DFT results

Formula & Case & Method & Remark & V$_{built}$-in (top-electrode minus bottom-electrode electron barrier, zero electric displacement) [V] \\
\hline
RuAl(110)/FE-Hf$_{0.5}$Zr$_{0.5}$O$_{2}$(001) (Pca2_1)/RuAl(110) junction at zero bias (short circuit) & 8 cation planes thick, ordered alloy, CsCl-type RuAl strained to fit the film, abrupt single-domain model, polarization counted from cubic fluorite, with 1/2 H added for each outermost cation at its top interface & TASK on r2SCAN+rVV10 geometries & not checked against measurements; such voltages were far off in lab checks, mostly with the wrong sign & 0.01 \\
TiN/o-Hf$_{0.5}$Zr$_{0.5}$O$_{2}$/TiN stack in short circuit ((001)-oriented Pca2_1 film, Ti-terminated (111) electrodes) & 8 cation planes thick, ordered alloy, rock-salt TiN strained to fit the film, single domain, polarization counted from cubic fluorite, with Al in place of all the outermost cations and 1/2 O removed for each outermost cation at its top interface & TASK on r2SCAN+rVV10 geometries & not checked against measurements; an interface reacted; such voltages were far off in lab checks, mostly with the wrong sign & 0.47 \\
TiN/o-ZrO$_{2}$/TiN stack in short circuit ((001)-oriented Pca2_1 film, Ti-terminated (111) electrodes) & 8 cation planes thick, rock-salt TiN strained to fit the film, abrupt single-domain model, polarization counted from cubic fluorite, with 1 O removed for each outermost cation at its top interface & TASK on r2SCAN+rVV10 geometries & not checked against measurements; a band edge is near the Fermi level in r2SCAN+rVV10, so carriers may spill into the film; electrons in the film probably pin an interface's barrier; such voltages were far off in lab checks, mostly with the wrong sign & 0.07 \\